We ran r²SCAN+rVV10 on tin(100) on top of magnesium tungstate (010) and found that its interfacial distance is 2.94 Å.
When silver(001) on top of lanthanum aluminate (10$\bar{1}$4) is calculated with r²SCAN+rVV10, the interfacial distance is 2.14 Å.
When strontium(111) on top of strontium hafnate (001) is calculated with r²SCAN+rVV10, the interfacial distance is 1.55 Å.
When ruthenium(0001) on top of zirconium silicate (101) is calculated with r²SCAN+rVV10, the interfacial distance is 2.20 Å.
We ran r²SCAN+rVV10 on bismuth(0001) on top of zirconium silicate (101) and found that its interfacial distance is 2.65 Å.
We ran r²SCAN+rVV10 on gold(111) on top of niobium pentoxide (111) and found that its interfacial distance is 2.29 Å.
When molybdenum(110) on top of magnesium oxide (110) is calculated with r²SCAN+rVV10, the interfacial distance is 2.27 Å.
When ruthenium aluminide (110) on top of sodium chloride (110) is calculated with r²SCAN+rVV10, the interfacial distance is 2.69 Å.
We ran r²SCAN+rVV10 on Co(0001) on AlF3(01−12) (rhombohedral trifluoride structure) and found that its interfacial distance is 2.10 Å.
When rhodium(001) on top of corundum-structured alumina(0001) is calculated with r²SCAN+rVV10, the interfacial distance is 2.08 Å.
We ran r²SCAN+rVV10 on nickel(111) on top of α-cristobalite-structured silica(001) and found that its interfacial distance is 1.45 Å.
When Cr(110) on TiO2(110) (brookite structure) is calculated with r²SCAN+rVV10, the interfacial distance is 1.25 Å.